We ran a mean-field microkinetic model on r2SCAN+rVV10//rev-vdW-DF2 (worse than guessing on published processes) on the thermal ALD process for NiSi with NiCl2 as the first precursor and SiH2I2 as the second reactant on Ni- and Si-co-terminated NiSi(111) (doses: 10 Pa for 2 s then 100 Pa for 10 s, with 5 s purges) (remark: this model missed its lab check; growth may be false or begin too cold, as the functionals may put it too far downhill; growth from the precursor alone may be false; some by-products' volatility is assumed; self-limited growth, off the film's composition; the amount may depend on the film's assumed reach) and found that its net Ni GPC at 300 °C is 7.7 atoms/nm² and its net Si GPC at 300 °C is 4.9 atoms/nm².